DFT results

With DFT-r2SCAN, we obtain for a (110) slab of Cd$_{16}$PdTe$_{16}$ [#217] a surface energy of 0.23 J/m2.
Calculations on the (110) surface of Zn4Po3Se [I-42m] with DFT-r2SCAN yield a surface energy of 0.26 J/m2.
Calculations on a (041) slab of NbMoN$_{3}$ [#63] with DFT-r2SCAN yield a surface energy of 1.37 J/m2.
With DFT-r2SCAN, we obtain for a (100) slab of SrLaAlTaO$_{5}$N [#44] a surface energy of 1.46 J/m2.
With DFT-r2SCAN, we obtain for the (11-20) surface of Ga2AlP3 [P3m1] a surface energy of 0.96 J/m2.
With r2SCAN+rVV10, we obtain for a (0001) slab of Cu$_{3}$VTe$_{4}$ [#156] a surface energy of 0.38 J/m2.
Calculations on a (010) slab of Ga$_{3}$AlN$_{4}$ [#36] with r2SCAN+rVV10 yield a surface energy of 2.11 J/m2.
Calculations on the (101) surface of Ir2Sb2TeS [P21] with r2SCAN+rVV10 yield a surface energy of 0.97 J/m2.
Calculations on a (101) slab of Bi$_{23}$MoAs$_{8}$Te$_{24}$ [#1] with r2SCAN+rVV10 (remark: may be polar) yield a surface energy of 0.40 J/m2.
Calculations on a (110) slab of Ti$_{2}$Fe$_{4}$BeAl [#123] with DFT-r2SCAN yield a surface energy of 1.93 J/m2.
Calculations on a (001) slab of CsSc$_{2}$ZrTe$_{2}$ [#123] (differently terminated) with DFT-r2SCAN (remark: may be polar) yield a surface energy of 0.57 J/m2.
With r2SCAN+U+rVV10, we obtain for a (010) slab of Ni(NO$_{3}$)$_{2}$ [#2] a surface energy of 0.32 J/m2.
Calculations on a (0001) slab of CaLu$_{3}$CuAu$_{3}$Si$_{4}$ [#194] with DFT-r2SCAN yield a surface energy of 1.55 J/m2.
Calculations on a (110) slab of KNbO$_{3}$ [#221] with DFT-r2SCAN yield a surface energy of 1.09 J/m2.
With DFT-r2SCAN, we obtain for a (101) slab of Cs$_{4}$KSnWO$_{3}$F$_{9}$ [#6] a surface energy of 0.22 J/m2.
Calculations on a (311) slab of Sc$_{4}$SnO [#15] with DFT-r2SCAN (remark: perhaps lowered by a distortion) yield a surface energy of 1.29 J/m2.
Calculations on a (10$\bar{1}$) slab of SrCaAgIO$_{6}$ [#7] with DFT-r2SCAN yield a surface energy of 0.77 J/m2.
With DFT-r2SCAN, we obtain for a (211) slab of Y$_{2}$RuAl [#225] a surface energy of 1.29 J/m2.
Calculations on the (10-12) surface of Fe2Co3Si [P-3m1] with DFT-r2SCAN yield a surface energy of 2.41 J/m2.
Calculations on a (10$\bar{1}$1) slab of Ba$_{2}$Pt$_{3}$Ag$_{6}$Cd$_{8}$ [#166] with DFT-r2SCAN yield a surface energy of 0.74 J/m2.
With r2SCAN+rVV10, we obtain for a (310) slab of MgZnBeTe$_{3}$ [#9] a surface energy of 0.43 J/m2.
With DFT-r2SCAN, we obtain for a (101) slab of Sc$_{2}$Hf$_{2}$ZrSi$_{3}$ [#63] a surface energy of 1.76 J/m2.
With r2SCAN+D4, we obtain for a (01$\bar{1}$1) slab of ZnP$_{2}$O$_{6}$N$_{2}$H$_{6}$ [#147] a surface energy of 0.37 J/m2.
Calculations on a (001) slab of TlCu$_{3}$O$_{4}$ [#123] with r2SCAN+U+rVV10 (remark: may be polar) yield a surface energy of 0.37 J/m2.